Simulation summary

- Y<sub>4</sub>ZrSi<sub>3</sub>(11-22) surface (P-31m): r2SCAN E<sub>vac</sub> − E<sub>F</sub> 3.31 eV
- TlScS2 (P63/mmc): Boltzmann equation in r²SCAN+rVV10 wave-like tunneling fraction of the lattice thermal conductivity at room temperature from the Boltzmann transport equation with r2SCAN 4.17 %, r2SCAN Boltzmann-equation mean phonon linewidth relative to frequency at room temperature 2.64 %, mean phonon thermal conductivity κ<sub>ph</sub> at room temperature calculated using r2SCAN with van der Waals corrections 3.02 W/(m·K)
- NaAg<sub>4</sub>Ga<sub>2</sub> (P4<sub>2</sub>/mnm): r2SCAN bulk modulus B<sub>0</sub> 69 GPa
- EuGd<sub>2</sub>S<sub>4</sub> (I-42d): r2SCAN shear modulus μ 40 GPa, modulus of elasticity 101 GPa
- D03 TaW<sub>3</sub>: r2SCAN intermediate-to-maximum principal plasma frequency ratio 1, flat-surface solar absorptance 37 %, luminous transmittance in daylight (10 nm film) 22 %, −ε<sub>1</sub>/ε<sub>2</sub> at 633 nm 0.22, reflectance at 633 nm 59 %, ΔR between polarizations at 633 nm 0 points
- alpha-ZnP<sub>2</sub>O<sub>6</sub>: Boltzmann equation in r²SCAN wave-like tunneling fraction of the lattice thermal conductivity at room temperature from the Boltzmann transport equation with r2SCAN 9.34 %, maximum-to-minimum directional phonon thermal conductivity ratio at room temperature from the r²SCAN functional 3.24, smallest principal value of the lattice thermal conductivity tensor at room temperature calculated with the r²SCAN functional 2.40 W/(m·K), mean phonon Γ/ω (r2SCAN, 300 K) 2.4 %, mean κ<sub>lat</sub> at room temperature obtained by solving the phonon Boltzmann equation with r2SCAN force constants 4.25 W/(m·K)
- CuAu-I-type GaSb<sub>0.5</sub>As<sub>0.5</sub>: r²SCAN+rVV10 κ<sub>lat</sub> along the a axis at room temperature from the phonon Boltzmann equation in r2SCAN 28.29 W/(m·K), κ<sub>L</sub> along b at room temperature (r2SCAN, phonon BTE) 28.29 W/(m·K), c-axis lattice thermal conductivity at room temperature from the Boltzmann transport equation with r2SCAN 24.40 W/(m·K), phonon MFP at 50% of cumulative κ<sub>L</sub> at room temperature from the Boltzmann transport equation with r2SCAN 209.5 nm, mean κ<sub>lat</sub> at room temperature with no phonon–isotope scattering (r2SCAN phonon BTE) 27.51 W/(m·K), four-phonon contribution to the total scattering rate of heat-carrying phonons at room temperature (BTE, r2SCAN) 13.0 %
- MgCdO2 (R-3m): derived from AMSET without the carriers' screening of phonons (r²SCAN's bands fitted to HSE06's, with spin-orbit coupling), and from the phonons' Boltzmann equation (r²SCAN) figure of merit zT at 900 K and optimal electron doping, with κ<sub>l</sub> scaled from its 300 K value 0.076
- La<sub>3</sub>AgGeS<sub>7</sub> (P6<sub>3</sub>): r2SCAN E<sub>form</sub> -1.77 eV per atom
- In<sub>2</sub>V<sub>2</sub>O<sub>7</sub> (Fd-3m): r²SCAN+U calculated density 6.18 g cm⁻³, decomposition energy (negative if stable) 69 meV per atom
- BaIn<sub>4</sub>Te<sub>7</sub> (Pmn2<sub>1</sub>): G0W0 from r²SCAN electron Fermi-surface complexity factor from one-shot GW 2.1, G0W0 electron effective mass along the lightest direction 0.17 m0, maximum eigenvalue of the G0W0 electron effective mass tensor 1.63 m0, assured electron complexity factor (G0W0) 2.1, assured electron density-of-states effective mass (G0W0) 0.66 m0
- tetragonal Sr<sub>2</sub>MgWO<sub>6</sub>(110) surface: r2SCAN E<sub>surf</sub> 1.32 J m-2
- β-Ga<sub>2</sub>Se<sub>3</sub> (Cc): HSE06 computed direct band gap 2.10 eV, calculated density 4.90 g cm⁻³, decomposition energy (negative if stable) -16 meV per atom [expt.: band gap 1.98 eV (β, 300 K, electrical)]
- rock-salt PbSe: HSE06 computed direct band gap 0.77 eV [expt.: smallest direct gap 0.29 eV (rocksalt, 300 K)]
- monazite-type BiPO4 (P21/c), temperature: 300: HSE06 lattice part of the thermal conductivity parallel to c at room temperature (Boltzmann transport theory, HSE06 hybrid DFT) 1.29 W/(m·K)
- RuAs<sub>4</sub> (P2<sub>1</sub>/c): r2SCAN lattice contribution to the thermal conductivity at room temperature, maximized over direction (Boltzmann equation, r2SCAN functional) 13.57 W/(m·K)
- Zn<sub>2</sub>Al<sub>2</sub>S<sub>5</sub> (P2<sub>1</sub>): r2SCAN lattice contribution to the thermal conductivity at room temperature, maximized over direction (Boltzmann equation, r2SCAN functional) 10.48 W/(m·K)
- AlN (Fm-3m): HSE06 E<sub>form</sub> -1.37 eV per atom [expt.: AlN (P63mc): formation enthalpy -76.5 kcal/mol (298 K)]
- TiCuAl<sub>2</sub> (P4/mmm): r2SCAN magnetization M 0.00 μB per atom
- Cu<sub>3</sub>TaTe<sub>2</sub>Se<sub>2</sub> (Cmm2): r²SCAN+rVV10 with independent particles and HSE06's gap, at long wavelengths static birefringence Δn (IPA) 0.120, index of refraction n(λ → ∞) at the independent-particle level 2.86
- Zr<sub>4</sub>Zn<sub>2</sub>O (C2/m): r2SCAN intermediate-to-maximum principal plasma frequency ratio 0.58, flat-surface solar absorptance 46 %, luminous transmittance in daylight (10 nm film) 25 %, −ε<sub>1</sub>/ε<sub>2</sub> at 633 nm 0.00, reflectance at 633 nm 52 %, ΔR between polarizations at 633 nm 3 points
- Sr2Pb3O8 (C2/m): Boltzmann equation in r²SCAN wave-like tunneling fraction of the lattice thermal conductivity at room temperature from the Boltzmann transport equation with r2SCAN 3.92 %, max-to-min anisotropy ratio of the phonon thermal conductivity at room temperature from r²SCAN BTE calculations 1.37, smallest principal value of the lattice thermal conductivity tensor at room temperature calculated with the r²SCAN functional 4.88 W/(m·K), r2SCAN Boltzmann-equation mean phonon linewidth relative to frequency at room temperature 2.04 %, mean κ<sub>lat</sub> at room temperature obtained by solving the phonon Boltzmann equation with r2SCAN force constants 5.79 W/(m·K)
- K2NiF4-type Rb<sub>2</sub>MgF<sub>4</sub> (I4/mmm): r2SCAN computed VBM–CBM gap 7.31 eV
- Sn<sub>3</sub>Se<sub>4</sub> (Pbam): r2SCAN E<sub>form</sub> -0.42 eV per atom
- Ba<sub>3</sub>Zn<sub>2</sub>P<sub>4</sub> (C2/m): r2SCAN E<sub>form</sub> -1.02 eV per atom
- Ruddlesden-Popper Sr<sub>3</sub>Cr<sub>2</sub>O<sub>7</sub> (I4/mmm): HSE06 computed VBM–CBM gap 0.00 eV
- ordered Ba<sub>1.5</sub>Sr<sub>1.5</sub>AsN (P6<sub>3</sub>/mmc): HSE06 computed VBM–CBM gap 1.48 eV
- Sb<sub>3</sub>O<sub>3</sub>S (R-3): r2SCAN V/N 19.3 Å³/atom
- MnCu(101) surface (P4/mmm): r2SCAN E<sub>surf</sub> 1.60 J m-2
- Pd<sub>4</sub>Au<sub>3</sub>Ga (P4/mmm): r²SCAN+rVV10 V/N 15.6 Å³/atom
- Al<sub>2</sub>GeTe (I-42d): r²SCAN+rVV10 κ<sub>lat</sub> along the a axis at room temperature from the phonon Boltzmann equation in r2SCAN 23.39 W/(m·K), κ<sub>L</sub> along b at room temperature (r2SCAN, phonon BTE) 23.39 W/(m·K), c-axis lattice thermal conductivity at room temperature from the Boltzmann transport equation with r2SCAN 21.54 W/(m·K), phonon MFP at 50% of cumulative κ<sub>L</sub> at room temperature from the Boltzmann transport equation with r2SCAN 357.1 nm, mean κ<sub>lat</sub> at room temperature with no phonon–isotope scattering (r2SCAN phonon BTE) 24.02 W/(m·K), four-phonon contribution to the total scattering rate of heat-carrying phonons at room temperature (BTE, r2SCAN) 9.3 %
- Bi<sub>2</sub>MnScO<sub>6</sub> (C2/c): r2SCAN site magnetic moment (max.) 3.26 μB, μ_0M_s 0.00 T, FM stabilisation energy against the most favourable competing order -2 meV per magnetic atom